When a-In-Zn-O with an In:Zn atomic ratio of 1:2 is calculated with r2SCAN (remark: a learned potential made the glass), the average Bader charge of In is 1.92 e, the average Bader charge of Zn is 1.29 e and the average Bader charge of O is -1.28 e.